crystal; space group; functional; theoretical band gap [eV]
NaLaTi2O6; C2/m; DD-RSH-CAM; 7.15